Calculated properties

## reaction Al(CH3)ClI* → AlClI* + CH3* on Al/Cu-terminated θ-CuAl2(101)
optB88-vdW//rev-vdW-DF2 results
remark: this method puts whole depositions too far uphill
reaction energy for separately adsorbed reactants and products: 0.22 eV

## Si2H6* → 2 SiH3* on I-precovered Mo(321) (6.3 I/nm²), surface cell area 1.11 nm²
RPBE//rev-vdW-DF2 results
remark: not checked against measurements; the layer rearranges into a higher form than its reference, and a lower one may exist; an adsorbate has partly split; an adsorbed state may be short-lived; it may split as it lands
reaction energy for separately adsorbed reactants and products: -1.45 eV

## CFO* dissociation to CO* + F* at the (100) surface of iridium
rev-vdW-DF2 results
remark: not checked against measurements
reaction energy for separately adsorbed reactants and products: -0.74 eV

## α-cristobalite SiO2(101) at a hydroxyl coverage of 4.9 nm⁻² (one OH per silanol Si), reaction O-SiH2(NEt2)* + OH → O-SiH2(NEtCHMe)* + H2O (hydrogen abstraction by a radical; following O-H* + SiH2(NEt2)2 → O-SiH2(NEt2)* + HNEt2; the grafted Si is bonded to one O of the surface), 1.63 nm² supercell
rev-vdW-DF2//r²SCAN+rVV10 results
remark: not checked against measurements
final-state energy with the by-product desorbed, referenced to the isolated reactants: -1.25 eV
relative energy of the adsorbed product state before desorption (separated reactants = 0): -1.49 eV
desorption energy of the gas-phase product: 0.24 eV

## hydroxylated wurtzite ZnO(10-10), with 3.0 terminal OH, 3.0 bridging OH and 3.0 H2O per nm², reaction O-H* + MoO2Cl2 → O-MoO2Cl* + HCl (first ligand exchange), 1.34 nm² supercell
r²SCAN+rVV10 results
remark: not checked against measurements
overall reaction energy at the most favourable site found (isolated reactants → isolated products): -0.68 eV

## PtHF5* dissociation to PtF5* + H* at the (111) surface of platinum
RPBE//rev-vdW-DF2 results
remark: this method puts whole depositions too far uphill
reaction energy for separately adsorbed reactants and products: 0.12 eV

## dissociation of adsorbed SiI3CH3 into adsorbed CH3 and SiI3 on Si/Ti-terminated C54-TiSi2(131) (axis setting a < b < c)
rev-vdW-DF2 results
remark: not checked against measurements; an adsorbate has partly split
reaction energy for separately adsorbed reactants and products: -0.05 eV

## reaction C6H6* → cyclo[CCHCHCHCHCH]* + H* on Si-terminated Mo3Si(110) precovered with 17.7 Si per nm², surface cell area 1.35 nm²
RPBE//rev-vdW-DF2 results
remark: not checked against measurements; the surface itself rearranges; the layer rearranges into a lower form than its reference; the search may have missed a lower arrangement of the layer
reaction energy for separately adsorbed reactants and products: -0.37 eV